Computed values

NiScLiSi in F-43m ((001)-plane biaxial strain: +1.2%) was studied in PET-OMat-S (machine-learned potential) (remark: without LO-TO splitting), where its highest-frequency Γ mode without LO–TO splitting equals 444 cm^-1.
Within DFT (PBEsol), SnCu2Te3 in Imm2 ((001)-plane biaxial strain: +1.6%) (remark: without LO-TO splitting) is found to have a highest-frequency Γ mode without LO–TO splitting of 180 cm^-1.
Si3GeSn2 in I-4m2 was studied in DFT (PBEsol) (remark: without LO-TO splitting), where its highest-frequency Γ mode without LO–TO splitting equals 367 cm^-1.
hafnium nitride iodide in P4/nmm (using the ThNI cell parameters) was studied in HSE06+D3(BJ) (remark: without LO-TO splitting), where its highest-frequency Γ mode without LO–TO splitting equals 560 cm^-1.
Within DFT (PBEsol), Zn2Mg3S3Se2 in R3m (at a pressure of 2 GPa) (remark: without LO-TO splitting) is found to have a highest-frequency Γ mode without LO–TO splitting of 394 cm^-1.
Within PET-MAD-S 1.6 (machine-learned potential), HgSn in Pm-3m (remark: without LO-TO splitting) is found to have a highest-frequency Γ mode without LO–TO splitting of 72 cm^-1.
Within hybrid DFT (HSE06), BiInO2 in P63/mmc ((11-20)-plane biaxial strain: -2.4%) (remark: without LO-TO splitting) is found to have a highest-frequency Γ mode without LO–TO splitting of 580 cm^-1.
Within DFT (r2SCAN), GaZnHfMg in Pmmm ((010)-plane biaxial strain: +1.5%) (remark: without LO-TO splitting) is found to have a highest-frequency Γ mode without LO–TO splitting of 291 cm^-1.
Within r²SCAN+D3(BJ)-ATM, TlRb2NO4 in Imm2 (remark: without LO-TO splitting) is found to have a highest-frequency Γ mode without LO–TO splitting of 902 cm^-1.
LiCsTeCl6 in P312 (at a pressure of 8 GPa) was studied in DFT (r2SCAN) (remark: without LO-TO splitting), where its highest-frequency Γ mode without LO–TO splitting equals 381 cm^-1.
Within DFT (r2SCAN), Sr2Rh in Fm-3m (remark: without LO-TO splitting) is found to have a highest-frequency Γ mode without LO–TO splitting of 125 cm^-1.
Within PET-MAD-S 1.6 (machine-learned potential), Sb2B3P4As in R3m (remark: without LO-TO splitting) is found to have a highest-frequency Γ mode without LO–TO splitting of 711 cm^-1.
W3Nb in P4/mmm was studied in DFT (PBEsol) (remark: without LO-TO splitting), where its highest-frequency Γ mode without LO–TO splitting equals 262 cm^-1.
Within rev-vdW-DF2, 1T-hafnium(IV) selenide (uniaxially strained by -1.6% along [11-20]) (remark: without LO-TO splitting) is found to have a highest-frequency Γ mode without LO–TO splitting of 218 cm^-1.
CoYSi in P4/nmm was studied in HISS (remark: doubtful: it relaxed to a cell whose proportions differ from the given one's by over 8%; without LO-TO splitting), where its highest-frequency Γ mode without LO–TO splitting equals 317 cm^-1.
AgAuCl6 in R-3 was studied in DFT (PBEsol) (remark: without LO-TO splitting), where its highest-frequency Γ mode without LO–TO splitting equals 307 cm^-1.
Within DFT (PBEsol), Ba3Zr2PbO9 in P-3m1 (-2.25% biaxial strain in the (0001) plane) (remark: without LO-TO splitting) is found to have a highest-frequency Γ mode without LO–TO splitting of 805 cm^-1.
Within DFT (r2SCAN), Pt3Mo in R-3m (remark: without LO-TO splitting) is found to have a highest-frequency Γ mode without LO–TO splitting of 237 cm^-1.
ZnNaRbSe2 in I-4m2 was studied in PET-OMat-S (machine-learned potential) (remark: without LO-TO splitting), where its highest-frequency Γ mode without LO–TO splitting equals 268 cm^-1.
Ge3C in Imm2 was studied in DFT (r2SCAN) (remark: without LO-TO splitting), where its highest-frequency Γ mode without LO–TO splitting equals 568 cm^-1.
Within DFT (r2SCAN), Ag2CdGeSe2Te2 in C2 (remark: without LO-TO splitting) is found to have a highest-frequency Γ mode without LO–TO splitting of 253 cm^-1.
HgKRbP in P63mc was studied in PET-OMat-S (machine-learned potential) (remark: without LO-TO splitting), where its highest-frequency Γ mode without LO–TO splitting equals 153 cm^-1.
Within hybrid DFT (HSE06), CuAuSrGe2 in I-4m2 ((001)-plane biaxial strain: +0.75%) (remark: without LO-TO splitting) is found to have a highest-frequency Γ mode without LO–TO splitting of 223 cm^-1.
Within DFT (PBEsol), ScCuSe2 in P3m1 (remark: doubtful: it relaxed to a cell whose proportions differ from the given one's by over 8%; without LO-TO splitting) is found to have a highest-frequency Γ mode without LO–TO splitting of 302 cm^-1.
Within DFT (r2SCAN), Ba3Sr in P-6m2 (remark: without LO-TO splitting) is found to have a highest-frequency Γ mode without LO–TO splitting of 78 cm^-1.
Within DFT (PBEsol), Sn2HgMgAs3P in P1 ((001)-plane biaxial strain: +2.25%) (remark: without LO-TO splitting) is found to have a highest-frequency Γ mode without LO–TO splitting of 328 cm^-1.
CsTcF6 in Fm-3m was studied in SevenNet-0 (machine-learned potential) (remark: without LO-TO splitting), where its highest-frequency Γ mode without LO–TO splitting equals 581 cm^-1.
Within DFT (r2SCAN), Al8Pt3Ni in Pm-3m (remark: doubtful; without LO-TO splitting) is found to have a highest-frequency Γ mode without LO–TO splitting of 324 cm^-1.
CuPd2Hf in P4/mmm was studied in DFT (PBEsol) (remark: without LO-TO splitting), where its highest-frequency Γ mode without LO–TO splitting equals 198 cm^-1.
ZnCd3S2Te2 in Pmm2 was studied in DFT (PBEsol) (remark: without LO-TO splitting), where its highest-frequency Γ mode without LO–TO splitting equals 264 cm^-1.
Zn2TiSnO6 in R3 was studied in DFT (PBEsol) (remark: without LO-TO splitting), where its highest-frequency Γ mode without LO–TO splitting equals 655 cm^-1.
Within DFT (r2SCAN), YAuSi in P-6m2 (remark: doubtful: it relaxed to a cell whose proportions differ from the given one's by over 8%; without LO-TO splitting) is found to have a highest-frequency Γ mode without LO–TO splitting of 326 cm^-1.